DFT results

anti-ThCr2Si2-type BiLa2O2, Ba_La, site fraction 1/10 by r2SCAN (remark: doubtful) -> density of states within about 0.4 eV of the Fermi level 0.168 states/eV per atom
intermetallic PdAu2 (I4/mmm) by PBEsol -> density of states within about 0.2 eV of the Fermi level 0.408 states/eV per atom, mean Fermi velocity 7.764 10⁵ m/s
manganese nickel phosphide (MnNiP) (Pnma), (010) face, d_slab = 6.9 Å by LDA -> work function 4.91 eV
CoCu (P63/mmc), (10-10) surface, 6.4 Å film by PBEsol -> work function 4.88 eV
intermetallic NbW(010) (Cmme), d_slab = 4.6 Å by PBE -> density of states within about 0.2 eV of the Fermi level 1.202 states/eV per atom
sodium lithium niobium oxide (NaLiNb2O6) (R3), neutral Va_Na, supercell size: 40 atoms, reference: pure elements by PBEsol (remark: doubtful: it includes the strain energy of another functional's geometry) -> formation energy 4.76 eV
platinum sulfide (PtS2) (P-3m1), freestanding sheet, 4 ML by PBEsol -> electron effective mass 0.37 electron masses
CdZn4SSe4 (Cm), Sb substituting for Zn (site 1 of 4), 1 in 12 by PBEsol -> lattice constant a 7.010 Å, lattice constant b 4.047 Å, lattice constant c 16.71 Å, mean distance from the doped site to its 4 nearest neighbours 2.802 Å, change in volume per atom 2.774 %
titanium niobium oxide (TiNbO4) (Cmmm), (010) face, d_slab = 6.8 Å by WC -> work function 4.26 eV
ordered PdSn0.5Ge0.5 (Pmn2_1) by PBEsol (remark: doubtful: it includes the strain energy of another functional's geometry) -> formation energy -0.45 eV per atom
corundum-type Ga2O3(0001), d_slab = 4.5 Å by PBE+D3(BJ) -> electron affinity 3.96 eV; vs measured: Ga2O3 (C2/m): electron affinity 4 eV
β-GaS (P63/mmc), As substituting for S, 1 in 16 by r²SCAN+D3(BJ) -> lattice constant a 3.609 Å, lattice constant c 15.31 Å, mean distance from the doped site to its 3 nearest neighbours 2.364 Å, change in volume per atom 0.435 %
CaSSrTe (R3m), neutral Sr_Ca, supercell size: 28 atoms, reference: pure elements by PBE -> formation energy -0.06 eV
wurtzite Si0.5Ge0.5(10-10) (P6_3mc), film thickness: 6.8 Å, termination: H by r2SCAN -> distance between the film's outermost nuclei other than H 4.437 Å, shortest distance between two atoms other than H 2.386 Å
ordered Sn0.25Si0.75 (Pmma) by PET-OMAD-S (machine-learned potential) -> formation energy 0.09 eV per atom
cesium tin lead iodide (Cs2SnPbI6) (P4/mmm) by PBEsol -> density 4.690 g/cm³, mean distance to the nearest neighbour 3.347 Å, mean distance from Sn to its 6 nearest neighbours 3.085 Å, mean distance from Pb to its 6 nearest neighbours 3.126 Å
GePbSSe(100) (Pmn2_1), d_slab = 8.0 Å by PET-OMAD-S (machine-learned potential) -> surface energy 0.29 J/m²
tin carbide (SnC) (Fm-3m), (001) face, d_slab = 4.7 Å by PBEsol -> surface energy 0.95 J/m²
sodium aluminum iodide (NaAlI4) (Pnma), neutral Va_Na, calculated in a cell of 24 atoms by r2SCAN -> mean outward shift of the defect site's first shell of neighbours 0.000 Å, largest shift of a host atom 0.130 Å
GeN2OSi(010) (Cc), d_slab = 8.4 Å by HSE06@PBE -> ionization energy 7.46 eV
CdH2I3ORb (Cc), N_O, site fraction 1/4 by PBEsol -> lattice constant a 10.75 Å, lattice constant b 10.23 Å, lattice constant c 8.624 Å, mean distance from the doped site to its 2 nearest neighbours 1.040 Å, change in volume per atom -0.670 %
Mg2N4SiSn (I-4), neutral Sn_Mg (site 1 of 2), supercell size: 32 atoms, reference: pure elements by PET-OMat-S+D3(BJ) (machine-learned potential) -> formation energy 4.28 eV
magnesium tin oxide (MgSnO3) (R32) by PBE -> density 5.437 g/cm³, mean distance to the nearest neighbour 2.065 Å, lattice constant a 5.306 Å, lattice constant c 14.36 Å, mean distance from Mg to its 3 nearest neighbours 2.058 Å
Be3ZnS2Te2 (R3m), (11-20) surface, 7.7 Å film by r2SCAN -> ionization energy 5.74 eV